First-principles data

AM05 predicts that rubidium tetrachlorozincate (I4/mmm) has a C33 of 36.71 GPa, a C44 of 6.22 GPa, a Poisson's ratio (Voigt–Reuss–Hill average) of 0.293, a polycrystalline P-wave velocity of 3.253 km s⁻¹, a transverse sound velocity vt of the polycrystalline aggregate of 1.761 km s⁻¹ and a Debye temperature (elastic) of 190.9 K. DFT-PBEsol gives Li3PS3 (R3m) a C33 of 47.00 GPa, a C44 of 11.00 GPa, a Poisson's ratio (Voigt–Reuss–Hill average) of 0.353, a polycrystalline P-wave velocity of 4.862 km s⁻¹, a transverse sound velocity vt of the polycrystalline aggregate of 2.319 km s⁻¹ and a Debye temperature (elastic) of 297.6 K. DFT-PBEsol gives MgBe2P2 (P-3m1) a C33 of 184.1 GPa, a C44 of 42.40 GPa, a Poisson's ratio (Voigt–Reuss–Hill average) of 0.234, a polycrystalline P-wave velocity of 8.403 km s⁻¹, a transverse sound velocity vt of the polycrystalline aggregate of 4.954 km s⁻¹ and a Debye temperature (elastic) of 677.0 K. DFT-PBEsol gives BaMgGa3 (I-4m2) a C33 of 77.86 GPa, a C44 of 45.54 GPa, a polarization-averaged intraband plasma energy of 3.979 eV, an ωp (basal plane) of 4.263 eV, a c-axis Drude plasma frequency of 3.337 eV and a ⟨ρλ⟩ (orientational average) of 20.15 10⁻¹⁶ Ω m². rev-vdW-DF2 gives CdAt2 (I-42d) a C33 of 14.85 GPa, a C44 of 8.81 GPa, a max. Γ phonon freq. (computed cell) of 128.8 cm-1, a Poisson's ratio (Voigt–Reuss–Hill average) of 0.289, a polycrystalline P-wave velocity of 1.667 km s⁻¹ and a transverse sound velocity vt of the polycrystalline aggregate of 0.908 km s⁻¹. DFT-PBEsol predicts that TiZr2Si2 (P4/mbm) has a C33 of 218.4 GPa, a C44 of 128.1 GPa, a Poisson's ratio (Voigt–Reuss–Hill average) of 0.225, a polycrystalline P-wave velocity of 7.106 km s⁻¹, a transverse sound velocity vt of the polycrystalline aggregate of 4.232 km s⁻¹ and a Debye temperature (elastic) of 539.8 K. DFT-PBEsol gives SnHg5Se5Te (P3m1) a C33 of 90.26 GPa, a C44 of 21.62 GPa, a Poisson's ratio (Voigt–Reuss–Hill average) of 0.372, a polycrystalline P-wave velocity of 3.093 km s⁻¹, a transverse sound velocity vt of the polycrystalline aggregate of 1.397 km s⁻¹ and a Debye temperature (elastic) of 162.6 K. DFT-PBEsol predicts that HfVSn (I4/mmm) has a C33 of 211.8 GPa, a C44 of 59.07 GPa and a Poisson's ratio (Voigt–Reuss–Hill average) of 0.351. DFT-PBEsol gives silver tantalate (R-3c) a C33 of 274.4 GPa, a C44 of 77.39 GPa, a Poisson's ratio (Voigt–Reuss–Hill average) of 0.337, a polycrystalline P-wave velocity of 5.623 km s⁻¹, a transverse sound velocity vt of the polycrystalline aggregate of 2.788 km s⁻¹ and a Debye temperature (elastic) of 407.3 K. DFT-PBEsol gives V2Ru3Zn (P4/mmm) a C33 of 352.9 GPa, a C44 of 111.2 GPa, a polarization-averaged intraband plasma energy of 3.488 eV, an ωp (basal plane) of 4.153 eV, a c-axis Drude plasma frequency of 1.421 eV and a ⟨ρλ⟩ (orientational average) of 15.39 10⁻¹⁶ Ω m². DFT-PBEsol predicts that RhZnAl4 (I41/amd) has a C33 of 156.8 GPa, a C44 of 50.75 GPa, a Poisson's ratio (Voigt–Reuss–Hill average) of 0.309, a polycrystalline P-wave velocity of 5.900 km s⁻¹, a transverse sound velocity vt of the polycrystalline aggregate of 3.101 km s⁻¹ and a Debye temperature (elastic) of 402.7 K. DFT-PBEsol gives NbCo4Al5 (P4/mmm) a C33 of 269.7 GPa, a C44 of 144.0 GPa, a Poisson's ratio (Voigt–Reuss–Hill average) of 0.247, a polycrystalline P-wave velocity of 7.255 km s⁻¹, a transverse sound velocity vt of the polycrystalline aggregate of 4.204 km s⁻¹ and a Debye temperature (elastic) of 602.6 K.